Formula & Space group & System & Method & Remark & Result \\
\hline
tetragonal SrTiO$_{3}$ & - & Ag-on-Ti substitution, charge 0, spin 1/2, about C1 symmetry, nucleus: Sr with 12 O at 2.57 to 2.95 Å, 3.39 Å from the atom with the most spin, mean of 2 alike & hybrid DFT (HSE06) & this charge is never the stable one; some of the distortion may be the host's own & ⁸⁷Sr QCC (eQV_zz/h) 10.9 MHz; η 0.89; atomic spin population (Voronoi partitioning) -0.002 electrons; local s-channel spin population (PAW-sphere projection) -0.001 electrons; d-projected spin magnetization within the atom's PAW sphere -0.001 electrons \\
o-HfO$_{2}$ & Pca2$_{1}$ & Sr–Sr complex (Sr$_{Hf}$–Sr$_{Hf}$), charge -1, spin 1/2, about C1 symmetry, nucleus: Sr with 8 O at 2.33 to 2.96 Å, part of the defect, 2.33 Å from the atom with the most spin & PBEsol on HSE06 geometries & the electron may be partly the host's own & ⁸⁷Sr QCC (eQV_zz/h) -80.5 MHz; atomic spin population (Voronoi partitioning) 0.022 electrons \\